First-principles data

Within rigid-ion Morse (force field), MnMg₄O₅ [R3̄m] ([0001] axis strained uniaxially by +1.6%) is found to have an elastic strain energy of 1.906 meV per atom and a uniaxial stress σ (positive in tension) of 3.954 GPa. Within GGA-PBE, BaAlSiH [P3m1] (+3% biaxial strain in the (10-10) plane) is found to have an elastic strain energy of 10.60 meV per atom and a mean in-plane stress (negative in compression) of 2.685 GPa. Within rVV10, BiMn [P6₃/mmc] ((0001) plane strained biaxially by +2.4%) (remark: doubtful) is found to have an elastic strain energy of 7.857 meV per atom. SbSI [Pnma] (under +4.5% shear between [010] and [100]) was studied in PET-OMAD-S+D3(BJ) (machine-learned potential), where its elastic strain energy equals 3.443 meV per atom and its stress in shear equals 0.941 GPa. Within PET-OMat-S (machine-learned potential), GaEuO₃ [C2/m] ([100] axis strained uniaxially by -1.6%) is found to have an elastic strain energy of 1.244 meV per atom and a uniaxial stress σ (positive in tension) of -1.698 GPa. Within GGA-PBE, Sn₈AuPd [C222] (+2% biaxial (001) strain at constant perpendicular cell length) (remark: doubtful) is found to have an elastic strain energy of 7.397 meV per atom. Within GGA-PBE, a two-dimensional crystal of WSe₂ (biaxially strained in plane by +1%) is found to have an elastic strain energy of 2.650 meV per atom and an average in-plane stress σ_2D (+ tensile, − compressive) of 1.361 N/m. Within SevenNet-l3i5 (machine-learned potential), CuAu-type In₀.₅Ga₀.₅As ((001) plane strained biaxially by -1.5%) is found to have an elastic strain energy of 3.024 meV per atom and a mean in-plane stress (negative in compression) of -1.224 GPa. SnHfO₄ [Cmmm] (+3% biaxial (001) strain at constant perpendicular cell length) was studied in GGA-PBEsol, where its elastic strain energy equals 26.68 meV per atom and its mean in-plane stress (negative in compression) equals 11.10 GPa. Within CHGNet 0.3.0+D3(BJ) (machine-learned potential), RbZn4As3 [P4/mmm] (+0.8% uniaxial strain along [110]) is found to have an elastic strain energy of 0.106 meV per atom and a uniaxial stress σ (positive in tension) of 0.168 GPa. Within MACE-MPA-0 (machine-learned potential), AlGa₂PAs₂ [P3m1] ((112̄0) plane strained biaxially by -0.75%) is found to have an elastic strain energy of 1.201 meV per atom and a mean in-plane stress (negative in compression) of -1.144 GPa. tetragonal perovskite HfSrO₃ ([100] axis strained uniaxially by +0.75%) was studied in GGA-PBE, where its elastic strain energy equals 0.452 meV per atom and its uniaxial stress σ (positive in tension) equals 1.577 GPa. Within GGA-PBE, ordered Hf₀.₄Zr₀.₆Se₂ [C2/m] ([010] axis strained uniaxially by +1.5%) is found to have an elastic strain energy of 1.446 meV per atom and a uniaxial stress σ (positive in tension) of 1.439 GPa. Within CHGNet 0.3.0 (machine-learned potential), ordered Si₀.₅Ge₀.₂₅Sn₀.₂₅ [R3m] ([112̄0] axis strained uniaxially by -1%) (remark: doubtful: it relaxed to a cell whose proportions differ from the given one's by over 8%) is found to have an elastic strain energy of 0.179 meV per atom and a uniaxial stress σ (positive in tension) of -0.226 GPa. ordered Ge₀.₇₅Si₀.₂₅ [P4̄m2] ([001] axis strained uniaxially by +1%) was studied in rev-vdW-DF2, where its elastic strain energy equals 0.680 meV per atom and its uniaxial stress σ (positive in tension) equals 0.953 GPa. Within GGA-PBE, BaSrF4 [Pmn21] (+1.2% shear strain between [010] and [100]) is found to have an elastic strain energy of 0.201 meV per atom and a stress in shear of 0.307 GPa. InAl5P2As4 [Pmm2] (+2.4% biaxial strain in the (010) plane, other dimensions held) was studied in GFN1-xTB (tight binding), where its elastic strain energy equals 11.19 meV per atom and its mean in-plane stress (negative in compression) equals 3.198 GPa. Within GFN1-xTB (tight binding), ordered Hf₀.₂₅Ti₀.₇₅N [C2/m] ((100) plane strained biaxially by -2%) is found to have an elastic strain energy of 9.597 meV per atom and a mean in-plane stress (negative in compression) of -8.803 GPa. ordered Sc₀.₅Al₀.₅N [Cm] (ε = +3% along [001], all other strain components zero) was studied in PET-OMat-S (machine-learned potential), where its elastic strain energy equals 4.891 meV per atom and its uniaxial stress σ (positive in tension) equals 4.333 GPa. AgCo₃ [Imm2] (under +1.5% shear between [001] and [010]) was studied in MACE-MPA-0 (machine-learned potential), where its elastic strain energy equals 0.101 meV per atom and its stress in shear equals 0.184 GPa. Within PET-OMat-S (machine-learned potential), a sheet of GeSb2SeTe3 (-1.2% biaxial strain in its plane) is found to have an elastic strain energy of 1.494 meV per atom and an average in-plane stress σ_2D (+ tensile, − compressive) of -0.916 N/m. Within GGA-PBE, GaInPAs [Pmm2] ((001) plane strained biaxially by -0.75%) is found to have an elastic strain energy of 0.895 meV per atom and a mean in-plane stress (negative in compression) of -0.720 GPa. A sheet of Ga4SeS3 (-1.6% uniaxial strain in its plane, at right angles to a shortest lattice vector) was studied in GGA-PBEsol, where its elastic strain energy equals 1.973 meV per atom and its uniaxial membrane stress (negative in compression) equals -1.259 N/m. BaTl2 [P63/mmc] (+1.5% biaxial strain in the (0001) plane) was studied in DFT-LDA, where its elastic strain energy equals 4.000 meV per atom and its mean in-plane stress (negative in compression) equals 1.293 GPa. Within GFN1-xTB (tight binding), AlIn₂P₃ [P3m1] ([0001] axis strained uniaxially by +1.6%) is found to have an elastic strain energy of 1.817 meV per atom and a uniaxial stress σ (positive in tension) of 1.516 GPa. Within Stillinger-Weber (force field), Hg₂Cd₄STe₅ [P3m1] ([0001] axis strained uniaxially by -1%) is found to have an elastic strain energy of 0.597 meV per atom and a uniaxial stress σ (positive in tension) of -0.593 GPa. ZrCl₄ [P2/c] (under +1.2% shear between [001] and [010]) was studied in PET-MAD-S 1.6+D3(BJ) (machine-learned potential), where its elastic strain energy equals 0.132 meV per atom and its stress in shear equals 0.131 GPa. Within GGA-PBEsol, AlGa₂As₂Sb [P3m1] ([112̄0] axis strained uniaxially by +0.5%) is found to have an elastic strain energy of 0.131 meV per atom and a uniaxial stress σ (positive in tension) of 0.405 GPa. 2H-SiC ((112̄0) plane strained biaxially by +2%) was studied in MEAM (force field), where its elastic strain energy equals 13.01 meV per atom and its mean in-plane stress (negative in compression) equals 9.782 GPa. CdZn₂Mg₃S₃Se₃ [P31m] ([0001] axis strained uniaxially by -1.2%) was studied in PET-OMAD-S (machine-learned potential), where its elastic strain energy equals 0.741 meV per atom and its uniaxial stress σ (positive in tension) equals -0.802 GPa. Within PET-OMAD-S (machine-learned potential), MgZn3O4 [I-42m] (+2.4% biaxial strain in the (001) plane) is found to have an elastic strain energy of 4.018 meV per atom and a mean in-plane stress (negative in compression) of 2.190 GPa. Within GGA-PBE, In3GaSe4 [I422] (+1.2% biaxial strain in the (110) plane) is found to have an elastic strain energy of 1.343 meV per atom and a mean in-plane stress (negative in compression) of 0.625 GPa.